DFT results

TiTaGaAl (Pmmm) was studied in MACE-MPA-0 (machine-learned potential), where its enthalpy of formation equals -0.3 eV atom⁻¹.

Zn2IrSc (I4/mmm) was studied in r2SCAN, where its enthalpy of formation equals -0.6 eV atom⁻¹.

Within rev-vdW-DF2, Al2BiSe (R-3m) is found to have an enthalpy of formation of -0.1 eV atom⁻¹.

ZrHfCo4Ge4 (Cmmm) was studied in PBEsol, where its enthalpy of formation equals -0.5 eV atom⁻¹.

Within RPA@r2SCAN, Mo2V5 (R-3m) is found to have an enthalpy of formation of -0.1 eV atom⁻¹.

Within r2SCAN, Al2Na6AsP3 (Cm) is found to have an enthalpy of formation of -0.7 eV atom⁻¹.

Mg2NaRbAs2 (P4mm) was studied in TPSS, where its enthalpy of formation equals -0.7 eV atom⁻¹.

Rh3Ca2As (R-3m) was studied in LDA (remark: doubtful: it includes the strain energy of another functional's geometry), where its enthalpy of formation equals -0.7 eV atom⁻¹.

Within r2SCAN, inverse perovskite InSc3N is found to have an enthalpy of formation of -1.3 eV atom⁻¹.

Within r2SCAN+D4, InBPSb (Pmm2) is found to have an enthalpy of formation of 0.0 eV atom⁻¹.

Ba2BO3Cl (P-3m1) was studied in PBEsol, where its enthalpy of formation equals -2.9 eV atom⁻¹.

Within PBEsol, PbSnSrRb2Se4 (Cm) is found to have an enthalpy of formation of -1.1 eV atom⁻¹.